DFT results

polar orthorhombic (Pca21) HfO2 with Lu on 3.12% of the cation sites and Ta on 3.12% of the cation sites, stress-free, one quasi-random Hf30LuTaO64 cell, uniform polarization reversal through the tetragonal structure by LDA (remark: not checked against measurements) => switching barrier 74.6 meV per formula unit, energy of the reversed state relative to the start, with the dopants left in place -1.0 meV per formula unit, spontaneous polarization (half the charge switched along c) 56.8 μC/cm²
polar Pca2₁ phase of ZrO2 with 3.12 cat.% Ga and F on 1.56% of anion sites, 0 GPa, one Zr31GaO63F quasirandom supercell, lowest of the unconstrained ferroelectric switching paths found, 32 formula units by HSE06 on r2SCAN+rVV10 geometries (remark: not checked against measurements) => switching barrier 32.7 meV per formula unit
polar o-Hf0.5Zr0.5O2 with 6.25% of the cations replaced by Gd and 1.56% of the O sites left vacant as compensation, 0 GPa, one Hf15Zr15Gd2O63 quasirandom supercell, lowest of the unconstrained ferroelectric switching paths found, 32 formula units by r2SCAN+rVV10 (remark: not checked against measurements) => switching barrier 42.0 meV per formula unit
polar orthorhombic (Pca21) Hf0.5Zr0.5O2 with Te on 12.5% of the cation sites, zero stress, single Hf14Zr14Te4O64 SQS cell, homogeneous polarization switching with polar and spacer layers interchanged by PBEsol (remark: not checked against measurements; another path to the same state is lower) => switching barrier 100.8 meV per formula unit
Zr-doped wurtzite GaN with Zr on 6.25% of cation sites and charge-compensating vacancies on 2.08% of cation sites, unstressed, one Ga44Zr3N48 SQS, uniform polarity inversion across the flat-layer hexagonal state by r2SCAN+rVV10 (remark: not checked against measurements) => switching barrier 380.7 meV per formula unit, energy of the reversed state relative to the start, with the dopants left in place 2.0 meV per formula unit, spontaneous polarization (half the charge switched along c) 127.9 μC/cm²
polar Pca2₁ phase of ZrO2 with 6.25 cat.% Y and F on 3.12% of anion sites, 0 GPa, one Zr30Y2O62F2 quasirandom supercell, lowest of the unconstrained ferroelectric switching paths found, 32 formula units by r2SCAN+rVV10 (remark: not checked against measurements; its saddle is one of uniform reversal) => switching barrier 40.9 meV per formula unit
polar o-ZrO2 with 6.25% of the cations replaced by Al and 1.56% of the O sites left vacant as compensation, (111) epitaxial film, -1% biaxial strain, alloy modeled by one Zr30Al2O63 SQS, polarization reversal of 32 formula units along the lowest path found without constraints by LDA (remark: not checked against measurements; the polar phase is strongly distorted) => switching barrier 19.3 meV per formula unit
Hf-doped wurtzite AlN with Hf on 12.5% of cation sites and charge-compensating vacancies on 4.17% of cation sites, 0 GPa, one Al40Hf6N48 quasirandom supercell, lowest of the unconstrained ferroelectric switching paths found, 48 formula units by PBEsol (remark: not checked against measurements) => switching barrier 67.6 meV per formula unit
Ca-Zr co-doped wurtzite AlN with 25% Ca and 25% Zr on the cation sites, 0 GPa, one Al24Ca12Zr12N48 quasirandom supercell, lowest of the unconstrained ferroelectric switching paths found, 48 formula units by PBEsol (remark: not checked against measurements) => switching barrier 26.0 meV per formula unit
polar orthorhombic (Pca21) ZrO2 with Be on 6.25% of the cation sites and compensating vacancies on 3.12% of the O sites, stress-free, one quasi-random Zr30Be2O62 cell, lowest unconstrained path found for polarization reversal in 32 formula units by LDA (remark: not checked against measurements) => switching barrier 50.8 meV per formula unit
polar o-HfO2 with 6.25% of the cations replaced by Sc and 1.56% of the O sites left vacant as compensation, 0 GPa, one Hf30Sc2O63 quasirandom supercell, lowest of the unconstrained ferroelectric switching paths found, 32 formula units by HSE06 on r2SCAN+rVV10 geometries (remark: not checked against measurements) => switching barrier 63.3 meV per formula unit
w-Al0.67Sc0.33N:Gd with Gd at 12.5% of cation sites, unstressed, one Al26Sc16Gd6N48 SQS, uniform polarity inversion across the flat-layer hexagonal state by LDA (remark: not checked against measurements) => switching barrier 73.5 meV per formula unit, energy of the reversed state relative to the start, with the dopants left in place 10.3 meV per formula unit
polar orthorhombic (Pca21) HfO2 with Ta on 12.5% of the cation sites and compensating vacancies on 3.12% of the cation sites, stress-free, one quasi-random Hf27Ta4O64 cell, uniform polarization reversal with oxygen crossing the cation planes, through Pbcm by r2SCAN+rVV10 (remark: not checked against measurements) => switching barrier 162.3 meV per formula unit, energy of the reversed state relative to the start, with the dopants left in place -2.9 meV per formula unit, spontaneous polarization (half the charge switched along c) 67.8 μC/cm²
polar o-HfO2 with 3.12% of the cations replaced by Mg and 1.56% of the O sites left vacant as compensation, zero stress, one Hf31MgO63 SQS supercell, coherent switching, oxygen moving across the cation planes, Pbcm pathway by LDA (remark: not checked against measurements) => switching barrier 159.0 meV per formula unit, energy of the reversed state relative to the start, with the dopants left in place 0.0 meV per formula unit, spontaneous polarization (half the charge switched along c) 66.3 μC/cm²
polar o-ZrO2 with 3.12% of the cations replaced by Co and 1.56% of the O sites left vacant as compensation, 0 GPa, one Zr31CoO63 quasirandom supercell, lowest of the unconstrained ferroelectric switching paths found, 32 formula units by r2SCAN (remark: not checked against measurements) => switching barrier 28.9 meV per formula unit
polar orthorhombic (Pca21) HfO2 with Sn on 6.25% of the cation sites, stress-free, one quasi-random Hf30Sn2O64 cell, uniform polarization reversal with the polar and spacer layers swapping roles by LDA (remark: not checked against measurements) => switching barrier 110.5 meV per formula unit, energy of the reversed state relative to the start, with the dopants left in place 0.0 meV per formula unit, spontaneous polarization (half the charge switched along c) 55.6 μC/cm²
Zn-Si co-doped wurtzite GaN with 4.17% Zn and 4.17% Si on the cation sites, 0 GPa, one Ga44Zn2Si2N48 quasirandom supercell, lowest of the unconstrained ferroelectric switching paths found, 48 formula units by PBEsol (remark: not checked against measurements) => switching barrier 113.4 meV per formula unit
polar orthorhombic (Pca21) HfO2 with Zr on 25% of the cation sites, 0 GPa, one Hf24Zr8O64 quasirandom supercell, lowest of the unconstrained ferroelectric switching paths found, 32 formula units by r2SCAN+rVV10 (remark: not checked against measurements) => switching barrier 59.3 meV per formula unit
w-Al0.75Sc0.25N:B with B at 2.08% of cation sites, unstressed, one Al35Sc12BN48 SQS, uniform polarity inversion across the flat-layer hexagonal state by LDA (remark: not checked against measurements) => switching barrier 83.5 meV per formula unit, energy of the reversed state relative to the start, with the dopants left in place 0.3 meV per formula unit
polar o-ZrO2 with 3.12% of the cations replaced by Ba and 1.56% of the O sites left vacant as compensation, (111) epitaxial film, +3% biaxial strain, alloy modeled by one Zr31BaO63 SQS, polarization reversal of 32 formula units along the lowest path found without constraints by HSE06 on r2SCAN+rVV10 geometries (remark: not checked against measurements) => switching barrier 12.3 meV per formula unit
polar o-HfO2 with 6.25% of the cations replaced by Er and 1.56% of the O sites left vacant as compensation, zero stress, one Hf30Er2O63 SQS supercell, coherent switching, oxygen moving across the cation planes, Pbcm pathway by r2SCAN (remark: not checked against measurements) => switching barrier 176.9 meV per formula unit, energy of the reversed state relative to the start, with the dopants left in place 3.0 meV per formula unit, spontaneous polarization (half the charge switched along c) 68.4 μC/cm²
polar orthorhombic (Pca21) Hf0.5Zr0.5O2 with Ce on 6.25% of the cation sites, film orientation (001), biaxial strain -3%, one Hf15Zr15Ce2O64 SQS, switching path: uniform, polar ↔ spacer layer swap by LDA (remark: not checked against measurements) => switching barrier 39.1 meV per formula unit, energy of the reversed state relative to the start, with the dopants left in place -0.7 meV per formula unit, spontaneous polarization (half the charge switched along c) 61.0 μC/cm²
polar o-HfO2 with 3.12% of the cations replaced by Sr and 1.56% of the O sites left vacant as compensation, (001) film, +1% biaxial strain, Hf31SrO63 SQS cell, homogeneous polarization switching via the tetragonal phase by HSE06 on r2SCAN+rVV10 geometries (remark: not checked against measurements; the tetragonal structure is no minimum here, so the path may pass by others) => switching barrier 73.5 meV per formula unit
Ca-Ge co-doped wurtzite GaN with 8.33% Ca and 8.33% Ge on the cation sites, 0 GPa, one Ga40Ca4Ge4N48 quasirandom supercell, lowest of the unconstrained ferroelectric switching paths found, 48 formula units by r2SCAN+rVV10 (remark: not checked against measurements) => switching barrier 95.3 meV per formula unit
polar orthorhombic (Pca21) ZrO2 with Ta on 12.5% of the cation sites and compensating vacancies on 3.12% of the cation sites, stress-free, one quasi-random Zr27Ta4O64 cell, lowest unconstrained path found for polarization reversal in 32 formula units by HSE06 on r2SCAN+rVV10 geometries (remark: not checked against measurements) => switching barrier 23.1 meV per formula unit
w-ZnO:Mg with Mg at 75% of cation sites, 0 GPa, one Mg36Zn12O48 quasirandom supercell, lowest of the unconstrained ferroelectric switching paths found, 48 formula units by HSE06 on r2SCAN+rVV10 geometries (remark: not checked against measurements; the path passes a structure below both polar states; its saddle is one of uniform reversal) => switching barrier 19.9 meV per formula unit
polar orthorhombic (Pca21) ZrO2 with Sc on 6.25% of the cation sites and compensating vacancies on 1.56% of the O sites, (001) film at +2% biaxial strain, one quasi-random Zr30Sc2O63 cell, lowest unconstrained path found for polarization reversal in 32 formula units by HSE06 on r2SCAN+rVV10 geometries (remark: not checked against measurements; the path passes a structure below both polar states) => switching barrier 5.4 meV per formula unit
w-ZnO:Cd with Cd at 4.17% of cation sites, 0 GPa, one Zn46Cd2O48 quasirandom supercell, lowest of the unconstrained ferroelectric switching paths found, 48 formula units by HSE06 on r2SCAN+rVV10 geometries (remark: not checked against measurements) => switching barrier 51.7 meV per formula unit
w-Al0.67Sc0.33N:Ga with Ga at 16.7% of cation sites, (0001) film with εxx = εyy = -2% in the film plane, one Al24Sc16Ga8N48 SQS supercell, all dipoles reversed together via the layered hexagonal structure by r2SCAN+rVV10 (remark: not checked against measurements) => switching barrier 410.9 meV per formula unit, energy of the reversed state relative to the start, with the dopants left in place 1.4 meV per formula unit
polar orthorhombic (Pca21) HfO2 with Ti on 6.25% of the cation sites, (001) epitaxial film, -1% biaxial strain, alloy modeled by one Hf30Ti2O64 SQS, polarization reversal of 32 formula units along the lowest path found without constraints by r2SCAN (remark: not checked against measurements) => switching barrier 33.1 meV per formula unit
polar o-HfO2 with 6.25% of the cations replaced by Al and 1.56% of the O sites left vacant as compensation, (111) film, -2% biaxial strain, Hf30Al2O63 SQS cell, homogeneous polarization switching via the tetragonal phase by r2SCAN (remark: not checked against measurements; the polar phase is strongly distorted; the tetragonal structure is distorted) => switching barrier 37.2 meV per formula unit, energy of the reversed state relative to the start, with the dopants left in place 35.5 meV per formula unit, spontaneous polarization (half the charge switched along c) 38.4 μC/cm²
polar o-HfO2 with 3.12% of the cations replaced by Ba and 1.56% of the O sites left vacant as compensation, (001) layer under equibiaxial strain of +1%, one Hf31BaO63 special quasi-random cell, domain-wall-free switching through Pbcm with oxygen displaced across the cation layers by HSE06 on r2SCAN+rVV10 geometries (remark: not checked against measurements) => switching barrier 192.0 meV per formula unit